Within DFT (PBEsol), InGa3AlSb5 in R3m is found to have a min. optical phonon freq. at Γ (imag. as negative) of 28.77 cm⁻¹, a direction-averaged lattice contribution to the thermal conductivity at 300 K of 11.85 W/m·K, a phonon thermal conductivity κph in the plane normal to c at 300 K of 13.48 W/m·K and an average lattice thermal conductivity of the isotopically pure crystal at 300 K of 11.99 W/m·K.
Mg3Ir2RhIn3 in P-62m was studied in SevenNet-l3i5 (machine-learned potential), where its min. optical phonon freq. at Γ (imag. as negative) equals 57.64 cm⁻¹.
Within r2SCAN meta-GGA, TaVGa in Imma (biaxial ε∥ = +1%, (100) plane) is found to have a min. optical phonon freq. at Γ (imag. as negative) of 105.7 cm⁻¹.
Zn5HgO6 in C2/m was studied in DFT (PBEsol), where its min. optical phonon freq. at Γ (imag. as negative) equals 15.96 cm⁻¹.
Within PET-OMat-S (machine-learned potential), ScIrGa2 in Cmcm (uniaxial [010] strain of +3%, laterally clamped) is found to have a min. optical phonon freq. at Γ (imag. as negative) of 64.29 cm⁻¹.
Mg3Hf4Zr2 in P-1 (pressurized to 3 GPa) was studied in DFT (PBEsol), where its min. optical phonon freq. at Γ (imag. as negative) equals 79.64 cm⁻¹.
Within DFT (PBEsol), CdHg3Se2STe in Cm is found to have a min. optical phonon freq. at Γ (imag. as negative) of 13.01 cm⁻¹.
Within PET-OMat-S (machine-learned potential), Ca2PdCu in Fm-3m is found to have a min. optical phonon freq. at Γ (imag. as negative) of 62.64 cm⁻¹.
Cd5OSe4 in I-4m2 was studied in DFT (PBEsol), where its min. optical phonon freq. at Γ (imag. as negative) equals 28.72 cm⁻¹.
Within HSEsol, omega-phase columbium (under uniaxial strain of -1.5% in the [1-100] direction) is found to have a min. optical phonon freq. at Γ (imag. as negative) of -173.5 cm⁻¹.
Sn5Ge4Si in Imm2 was studied in GFN1-xTB (tight binding), where its min. optical phonon freq. at Γ (imag. as negative) equals 16.77 cm⁻¹.
Within r2SCAN meta-GGA, Al5P2As3 in I-4m2 (biaxial ε∥ = -1%, (110) plane) is found to have a min. optical phonon freq. at Γ (imag. as negative) of 81.81 cm⁻¹, a mean electronic dielectric constant ε∞ of 7.825 and an isotropically averaged refractive index n(λ → ∞) of 2.797.
Within HSE06 hybrid DFT, NbZr2C in Cmcm is found to have a min. optical phonon freq. at Γ (imag. as negative) of 82.73 cm⁻¹.
Within HSE06 hybrid DFT, Ag2GeS2Te in Cmc2_1 (shear strain of +4.5% between the [010] and [001] directions) is found to have a min. optical phonon freq. at Γ (imag. as negative) of 29.44 cm⁻¹.
Within HSE06 hybrid DFT, Mg5SSe4 in I4/mmm is found to have a min. optical phonon freq. at Γ (imag. as negative) of 67.80 cm⁻¹.
Within PET-OMat-S (machine-learned potential), NbRhNi in P63/mmc is found to have a min. optical phonon freq. at Γ (imag. as negative) of 94.78 cm⁻¹.